Computed values

| crystal | symmetry | functional | bulk modulus [GPa] |
|---|---|---|---|
| Mg5Bi2Te2 | P42/nmc | r²SCAN+rVV10 | 37 |
| cubic AlAuHf | F-43m, No. 216 | r2SCAN | 135 |
| cubic pyrochlore silver metaantimonate | - | r2SCAN | 149 |
| monoclinic Nb8SnSr3O24 | C2, No. 5 | r2SCAN | 107 |
| HfGe2 | Pmmn | r2SCAN | 118 |
| Ti3SnO8 | P2 | r²SCAN+U | 219 |
| trigonal HfCu2I6 | P-3, No. 147 | r²SCAN+rVV10 | 17 |
| LiTi3S6 | P-3m1 | r²SCAN+rVV10 | 50 |
| tetragonal FePrSi | P4/nmm, No. 129 | r2SCAN | 74 |
| monoclinic IrY2O6 | P2_1/c, No. 14 | r2SCAN | 68 |
| orthorhombic MoWC | Pca2_1, No. 29 | r2SCAN | 331 |
| tetragonal UMnBaKO6 | P4/nmm, No. 129 | r2SCAN | 110 |
| HgZn2O3 | Fdd2 | r2SCAN | 127 |
| BaThCuZnSi2 | P21/m | r2SCAN | 74 |
| Tl4SrTe3 | I4/mcm | r²SCAN+rVV10 | 31 |
| W9S16 | Cmcm | r²SCAN+rVV10 | 59 |
| MgHfAs2 | I41/amd | r2SCAN | 90 |
| monoclinic PaHgF7 | P2_1/m, No. 11 | r²SCAN+rVV10 | 59 |
| cubic Zn4Cd4S7 | F-43m, No. 216 | r2SCAN | 60 |
| cubic BaKSb | F-43m, No. 216 | r²SCAN+rVV10 | 21 |
| Sc6Se5S | C2/m | r2SCAN | 84 |
| Y2Ge2SCl | P4/nmm | r²SCAN+rVV10 | 80 |
| Ni3Cu2Pb | P4/nmm | r2SCAN | 89 |
| monoclinic IrSiS | P2_1/c, No. 14 | r²SCAN+rVV10 | 187 |
| orthorhombic NiSc | Pnma, No. 62 | r2SCAN | 101 |
| tetragonal Hg2SiSe4 | I-4, No. 82 | r2SCAN | 35 |
| LiSr4CuSe2F6 | P-4m2 | r2SCAN | 64 |
| Na6O(SO4)2 | Fm-3m | r2SCAN | 49 |
| tetragonal cadmium oxyorthosilicate | P4/nmm, No. 129 | r2SCAN | 140 |
| orthorhombic SnAg2Se2S | Cmc2_1, No. 36 | r²SCAN+rVV10 | 48 |
| orthorhombic Hf2CrN4 | Pbam, No. 55 | r2SCAN | 257 |
| rhombohedral V6Al4MgLiO16 | R-3m, No. 166 | r2SCAN | 203 |